Crystal, Symmetry, Case, Theory, Remark, Result
4H-CSi, -, "W substitutional on C, 4H polytype, hexagonal (h) C site, charge +3, 1 unpaired electron, W relaxed off the site, like an interstitial beside a vacancy, no free-carrier scattering, averaged over directions", HSE06 (partly with r²SCAN force constants) + T-matrix and Boltzmann transport, "the same calculation in r2SCAN missed its lab check on dopants that give free carriers; the defect's scattering is probably a little low; leaves out scattering by the defect's spin or reorientation; rough, as it's largely extrapolated to long waves; from a small supercell, whose images affect the defect strongly", κ_L at 300 K with 1 × 10²¹ defects/cm³ 26.2 W/(m K)
ZnInGaO4, R3m, "Fe on Zn's site, ordered model, charge +2, 4 unpaired electrons, no free-carrier scattering, 1e20 defects/cm³", PBEsol (partly with r²SCAN force constants) + T-matrix and Boltzmann transport, "the same calculation in r2SCAN missed its lab check on dopants that give free carriers; the defect's scattering is probably a little low; leaves out scattering by the defect's spin or reorientation; the real, disordered material conducts heat much less well", κ_L ∥ c at 300 K 14.6 W/(m K)